DFT results

compound & system & functional & remark & Nb 3d XPS chemical shift vs. Nb on the W site (q = -1) [eV] & Nb 3d BE shift due to initial-state effects, relative to the Nb-on-W defect at q = -1 [eV] & final-state contribution to the Nb 3d core-level shift relative to Nb on the W site in charge state -1 [eV] \\
\hline
2H-WSe$_2$ & defect pair of W-site Nb and Se-site P (Nb$_{\mathrm{W}}$–P$_{\mathrm{Se}}$), 2H polytype, at the measured lattice, charge 0, atom: Nb with 1 P at 2.43 Å and 5 Se at 2.56 to 2.59 Å, part of the defect & r²SCAN ΔSCF & such values missed their lab check, which had only other elements & 0.17 & 0.26 & -0.09 \\